Computed values

Calculations on the (100) face of CuC₂N₃ (#63) (outermost layer CuC₂N₃, subsurface CuC₂N₃, from the bulk band edges) with hybrid DFT (HSE06) yield an ionization potential of 6.51 eV. Calculations on the (001) face of emplectite (BiCuS₂) (outermost layer S, subsurface Cu, from the bulk band edges) with hybrid DFT (HSE06) yield an ionization potential of 5.90 eV. With DFT (r2SCAN), we obtain for the (10-10) surface of La6NiGe2S14 (P3) (ending in S over S and La, from the bulk band edges) an ionization potential of 5.90 eV. Calculations on the (010) face of Zn₃BeO₄ (#31) (outermost layer O, subsurface Zn, from the bulk band edges) with hybrid DFT (HSE06) yield an ionization potential of 7.47 eV. Calculations on the (100) face of GaTaO₄ (#12) (outermost layer O, subsurface Ga, O and O, from the bulk band edges) with hybrid DFT (HSE06) yield an ionization potential of 8.26 eV. Calculations on the (110) surface of Dy2O3 (Ia-3) (ending in DyO2 over O, from the bulk band edges) with DFT (r2SCAN) (remark: 4f levels left out) yield an ionization potential of 5.34 eV. With hybrid DFT (HSE06), we obtain for the (011̄2) face of Rb₂PbCr₂O₈ (#166) (outermost layer Rb, subsurface O and O, from the bulk band edges) an ionization potential of 5.86 eV. With hybrid DFT (HSE06), we obtain for the (010) face of MnSc₂TeO₈ (#65) (outermost layer 2 O, subsurface MnSc₂TeO₄, from the bulk band edges) an ionization potential of 8.51 eV. Calculations on the (100) surface of RbGd2CuS4 (Cmcm) (ending in RbGd2CuS4 over RbGd2CuS4, from the bulk band edges) with DFT (r2SCAN) yield an ionization potential of 4.35 eV. With r2SCAN+U, we obtain for the (001) surface of Sc3WO7 (C2221) (ending in 2 O over ScW, from the bulk band edges) an ionization potential of 5.22 eV. With hybrid DFT (HSE06), we obtain for the (110) face of Ba₄TiP₄ (#218) (outermost layer Ba (out of BaP), subsurface P, Ba, Ba₂TiP₂, P, Ba, P, BaP, TiP, Ba, BaP and BaP, from the bulk band edges) an ionization potential of 2.73 eV. With hybrid DFT (HSE06), we obtain for the (011̄) face of Sc₂V₃O₈ (#2) (outermost layer O, subsurface O and ScV, from the bulk band edges) an ionization potential of 5.83 eV.